Calculated properties

When substitutional magnesium on the tin site in rutile SnO2 in P42/mnm (charge 0, spin 1, about C2v symmetry, nucleus: Sn with 6 O at 2.01 to 2.08 Å, 4.68 Å from the atom with the most spin, mean of 2 alike) is calculated with hybrid DFT (HSE06) (remark: the isotropic part lacks core polarization), the isotropic ¹¹⁹Sn hyperfine coupling constant A_iso is 7.96 MHz and the axial hyperfine parameter b(¹¹⁹Sn) in A∥ = a + 2b is 0.13 MHz.